Calculated properties

DFT (r2SCAN) run on Al2 Au2 Y1 Zn1 (space group P-3m1, trigonal) finished: nearest neighbours (Au–Al) = 2.53 Å, nearest neighbours (Zn–Al) = 2.82 Å, nearest neighbours (Y–Au) = 3.15 Å
DFT (r2SCAN) run on Chevrel phase LuMo6S8 finished: band centre from the Fermi level (filled shells, S 3p) = -3.97 eV
DFT (r2SCAN) run on Sc2MgTiO (space group P4/mmm) finished: magnetic moment = 0.00 μB per atom
DFT (r2SCAN) run on ScZn2Si2 (space group C2/m) finished: bulk modulus = 87 GPa
DFT (r2SCAN) run on Au1 Nb4 Ta3 (space group Pmmm, orthorhombic) finished: volume = 17.9 Å³ per atom
DFT (r2SCAN) run on La1 S8 Ti4 (space group R-3m, rhombohedral) finished: nearest neighbours (Ti–S) = 2.43 Å, nearest neighbours (La–S) = 2.84 Å
r2SCAN+rVV10 run on Cl5 Cs2 F1 Tc1 (space group I4mm, tetragonal) finished: distance to the next valence band of its spin = 0.02 eV
r2SCAN+rVV10 run on As4 Cd1 Ge2 Mg1 (space group I-4, tetragonal) finished: elastic constant (C11) = 93.8 GPa, elastic constant (C12) = 48.0 GPa, elastic constant (C13) = 50.7 GPa, elastic constant (C33) = 79.0 GPa, elastic constant (C44) = 41.6 GPa, elastic constant (C66) = 37.3 GPa
DFT (r2SCAN) run on As3 O2 Sc4 Sr2 (space group I4/mmm, tetragonal) finished: wavelength (dip in reflectance) = 640 nm, reflectance (dip in reflectance) = 15 %
DFT (r2SCAN) run on Co2 Ga2 Ir1 Mn2 Pt1 (space group P-4m2, tetragonal) finished: nearest neighbours (Co–Ga) = 2.56 Å, nearest neighbours (Mn–Co) = 2.56 Å, nearest neighbours (Mn–Ir) = 2.56 Å, nearest neighbours (Pt–Ga) = 2.58 Å
r2SCAN+rVV10 run on Cl6 Ga4 H1 (space group Pmn21, orthorhombic) finished: electron mass (along a) = 0.74 m_e, electron mass (along c) = 1.0 m_e, electron mass (along b) = 1.1 m_e
r2SCAN+rVV10 run on Sc1 Se3 Y1 (space group R3, rhombohedral) finished: distance to the next valence band = 0.00 eV
DFT (r2SCAN) run on Pt4 Sn3 Sr2 Zn1 (space group P-4m2, tetragonal) finished: states at the Fermi level per eV per atom of its element (Sr 4d) = 0.46, states at the Fermi level per eV per atom of its element (Pt 5d) = 0.30, states at the Fermi level per eV per atom of its element (Zn 3d) = 0.008, states at the Fermi level per eV per atom of its element (Sn 5s) = 0.056, states at the Fermi level per eV per atom of its element (Sn 5p) = 0.60
r2SCAN+rVV10 run on Cs1 Gd1 Se3 Zn1 (space group Cmcm, orthorhombic) finished: mean Bader basin volume (Cs) = 37.6 Å³, mean Bader basin volume (Gd) = 17.1 Å³, mean Bader basin volume (Zn) = 14.4 Å³, mean Bader basin volume (Se) = 37.1 Å³
DFT (r2SCAN) run on F9 Na2 Rb3 Rh1 (space group P-3m1, trigonal) finished: formation energy = -2.62 eV per atom
r2SCAN+U shifted to the HSE06 gap run on Mn2Fe3W(PO4)6 (space group R3) finished: refractive index at 589 nm (across c) = 1.94, refractive index at 589 nm (along c) = 2.09